1. fluorinated bixbyite Y2O3(111) with 3.1 F/nm², top Y atom (originally bonded to 3 O and 3 F) carrying 3 I (the surface has 3 F fewer), 1.94 nm² cell: r2SCAN+rVV10 (remark: a state may be metastable) Bader partial charge on the yttrium atom 2.09 e, total ligand charge from Bader analysis -2.16 e, outward displacement of the Y atom 0.09 Å, bond length from the Y atom to its nearest bonded surface atom 2.15 Å, number of remaining Y–surface bonds 3